the gas-phase reaction Hf(N(CH3)2)3Cp + SiH3OH → Hf(N(CH3)2)3(OSiH3) + CpH (second reactant: a molecular model of a lone silanol, in its smallest model; surface modeled: silica) was studied in PBE0-D3(BJ)//ωB97X-D3(BJ) (remark: not checked against measurements), where its reaction enthalpy at 298 K equals -14.8 kJ/mol. the gas-phase ligand exchange TiCpCl3 + Si2H6 → TiHCpCl2 + SiH3SiH2Cl was studied in CCSD(T)//ωB97X-D3(BJ) (remark: not checked against measurements), where its reaction enthalpy at 298 K equals 67.9 kJ/mol. Within ωB97M(2)//PBE0-D3(BJ), the gas-phase reaction ZnHCl → Zn + HCl (remark: not checked against measurements) is found to have a reaction enthalpy at 298 K of 117.0 kJ/mol. Within CCSD(T)//PBE0-D3(BJ), the gas-phase reaction GaH2(OEt) → GaH3 + MeCHO (remark: not checked against measurements) is found to have a reaction enthalpy at 298 K of 130.6 kJ/mol. Within CCSD(T)//PBE0-D3(BJ), the gas-phase reaction Ag(NEt2) → Ag(NHEt) + C2H4 (remark: not checked against measurements) is found to have a reaction enthalpy at 298 K of 81.9 kJ/mol. Within PBE0-D3(BJ), the gas-phase reaction CH3CH(CH3)CH(CH3)CH3 → 2 CH3CHCH3 (remark: not checked against measurements) is found to have a reaction enthalpy at 298 K of 326.2 kJ/mol and a reaction entropy at 298 K and 1 bar of 217 J/(mol K). Within ωB97M-V//PBE0-D3(BJ), the gas-phase reaction In(NEt2)3 + H2O → In(NEt2)2(OH) + HNEt2 (remark: not checked against measurements) is found to have a reaction enthalpy at 298 K of -24.1 kJ/mol, a Gibbs energy of reaction at 298 K and 1 bar of -37 kJ/mol, a Gibbs energy of reaction at 500 K and 1 bar of -48 kJ/mol and a Gibbs energy of reaction at 700 K and 1 bar of -59 kJ/mol. the gas-phase reaction TaCl4(O2CH) → TaHCl4 + CO2 was studied in PBE0-D3(BJ) (remark: not checked against measurements), where its reaction enthalpy at 298 K equals 113.8 kJ/mol and its reaction entropy at 298 K and 1 bar equals 160 J/(mol K).